Computed values

intermetallic Nb6RuAu in Pm-3 by GGA-PBEsol -> electrical resistivity at 300 K 53.9 μΩ-cm
Ba2PdCu in R3m by r²SCAN -> electrical resistivity at 300 K 29.8 μΩ-cm
ScCu4Ga in Cmmm, on the lattice of YCu4Ga by GGA-PBEsol -> electrical resistivity at 300 K 16.7 μΩ-cm
Nb4C2SiSn in P-6m2, on the lattice of Hf4C2SiSn by r²SCAN -> electrical resistivity at 300 K 42.7 μΩ-cm